DFT results

At the DFT-PBEsol level, monoclinic Sr3Zn6Al3SiGe2 in C2, #5 shows a mean density of states in a window of roughly ±0.4 eV centred on EF of 0.231 states/eV per atom and a ΔE_mix vs. Imm2 SrZn2AlSi and Imm2 SrZn2AlGe of 0.395 meV per atom.

At the DFT-r2SCAN level, tetragonal Mo2Ni11PdZn2 in I4/mmm, #139 shows a mean density of states in a window of roughly ±0.4 eV centred on EF of 0.714 states/eV per atom and a ΔE_mix vs. P4/mmm MoPd6Zn and P4/mmm MoNi6Zn of 46.51 meV per atom.

At the HSE03+SOC level, a neutral O vacancy (site 3 of 3) in NaSrTa2O6 in Cmmm (30-atom cell) (remark: doubtful: a label or description may not fit the structure that was computed) shows a mean density of states in a window of roughly ±0.4 eV centred on EF of 0.192 states/eV per atom.

According to DFT (LDA), monoclinic Zr5C3Sn2 in C2/m, #12 has a mean density of states in a window of roughly ±0.4 eV centred on EF of 0.302 states/eV per atom.

At the DFT-r2SCAN level, hexagonal TiMoB4 in P6/mmm, #191 shows a mean density of states in a window of roughly ±0.4 eV centred on EF of 0.338 states/eV per atom.

According to DFT-r2SCAN, an As dopant on a Ge site in tetragonal YCoRuGe2 in I-4m2, #119 (25% As) has a mean density of states in a window of roughly ±0.4 eV centred on EF of 0.416 states/eV per atom.

According to DFT-r2SCAN, neutral antisite Ti on the Pt sublattice in tetragonal TiIrPt2 in P4/mmm, #123 (32-atom cell) has a mean density of states in a window of roughly ±0.4 eV centred on EF of 0.504 states/eV per atom.

According to DFT-r2SCAN, a Pt dopant on an Ag site (next to 8 Ag and 4 Sn) in orthorhombic Ag7In2Ga2Sn in Cmmm, #65 (1 in 14) has a mean density of states in a window of roughly ±0.4 eV centred on EF of 0.293 states/eV per atom.

According to rev-vdW-DF2, monoclinic Ga2S2Te in C2/m, #12 has a mean density of states in a window of roughly ±0.4 eV centred on EF of 0.271 states/eV per atom.

At the vdW-DF-cx level, neutral interstitial O in tetragonal SrNi4SbAs2 in P4/mmm, #123 (32-atom cell) shows a mean density of states in a window of roughly ±0.4 eV centred on EF of 0.718 states/eV per atom.

According to r2SCAN+SOC, neutral antisite Ti on the W sublattice in trigonal Ti2W in P-3m1, #164 (27-atom cell) has a mean density of states in a window of roughly ±0.4 eV centred on EF of 1.333 states/eV per atom.

At the DFT-HSE06 level, a Ta dopant on an Y site in hexagonal Y2Pt3Cu in P6_3/mmc, #194 (1 in 12) shows a mean density of states in a window of roughly ±0.4 eV centred on EF of 0.366 states/eV per atom.

According to rev-vdW-DF2, a neutral Se vacancy (site 4 of 5) in SnPt4Se10 in P-3m1 (45-atom cell) has a mean density of states in a window of roughly ±0.4 eV centred on EF of 0.236 states/eV per atom.

At the DFT-HSE06 level, a neutral C vacancy defect (next to 2 Nb and 4 Ta) in monoclinic HfTa4Nb2C7 in C2/m, #12 (28-atom cell) shows a mean density of states in a window of roughly ±0.4 eV centred on EF of 0.276 states/eV per atom.

At the DFT-PBEsol level, Ti8Mn2CoRh5 in I4/mmm shows a mean density of states in a window of roughly ±0.4 eV centred on EF of 0.867 states/eV per atom, a spin polarization near EF of 3.35 %, a largest local spin magnetic moment μ_spin of 1.031 μB and a ΔE_mix vs. P4/mmm Ti4MnRh3 and P4/mmm Ti4MnCo3 of -2.439 meV per atom.

At the DFT (LDA) level, neutral antisite Pt on the In sublattice in tetragonal Pt6CuIn in P4/mmm, #123 (32-atom cell) (remark: doubtful: the average over energy may be far from the value at the Fermi level itself, and can even change the other way) shows a mean density of states in a window of roughly ±0.4 eV centred on EF of 0.902 states/eV per atom.

According to vdW-DF3-opt2, a Zn dopant on an Al site (site 1 of 2) in trigonal Cu5Al in P3m1, #156 (16.7% Zn) has a mean density of states in a window of roughly ±0.4 eV centred on EF of 0.308 states/eV per atom.

At the MS-PBEl level, an Ag dopant on a Ni site in rhombohedral SrNiAl2 in R3m, #160 (7.69% Ag) shows a mean density of states in a window of roughly ±0.4 eV centred on EF of 0.554 states/eV per atom.

At the DFT (LDA) level, tetragonal BaNb7O9 in P4/mmm, #123 shows a mean density of states in a window of roughly ±0.4 eV centred on EF of 0.283 states/eV per atom.

According to DFT-r2SCAN, TiMnAl2 in P4/mmm has a mean density of states in a window of roughly ±0.4 eV centred on EF of 0.675 states/eV per atom, a spin polarization near EF of -23.84 % and a largest local spin magnetic moment μ_spin of 3.225 μB.

According to DFT-r2SCAN, an As dopant on a Ta site in TiAl3-type TaPd3 (1 in 9) has a mean density of states in a window of roughly ±0.4 eV centred on EF of 0.385 states/eV per atom.

At the DFT-HSE06 level, a neutral Al interstitial in La2Ir3PdAl4 in P-4m2 (40-atom cell) shows a mean density of states in a window of roughly ±0.4 eV centred on EF of 0.482 states/eV per atom.

At the DFT-PBEsol level, Y substituting for Hf (6-fold site) in Hf3Ni4Si4 in Immm (1 in 9) shows a mean density of states in a window of roughly ±0.4 eV centred on EF of 0.408 states/eV per atom.

According to SG4, neutral antisite Au on the Zr sublattice (11-fold site) in trigonal Zr6AuBi2 in P31m, #157 (27-atom cell) has a mean density of states in a window of roughly ±0.4 eV centred on EF of 0.828 states/eV per atom.